Simulation summary

[HSE06] LuCuO2 (R-3m): a = 3.445 Å, cell length c = 17.13 Å, theoretical density = 7.652 g/cm3, average nearest-neighbor distance = 1.928 Å, minimum distance between any two atoms = 1.824 Å
[WC] tetragonal zinc monoxide(1 1 0) surface (I4/m), 11.6 Å film: ionization potential = 5.85 eV [lab value: ZnO (P63mc): ionisation energy = 7.82 eV (photoemission threshold)]
[PBEsol] orthorhombic Zn₃In₂Ge₃N₈ (Cmm2), Va(In)× (site 2 of 2), 32-atom cell, from the pure elements: defect formation energy = 3.74 eV
[r²SCAN] BaNiCu2 (R-3m), (11-20) surface, 8.3 Å film: DOS within ~0.2 eV of EF = 0.573 states/eV per atom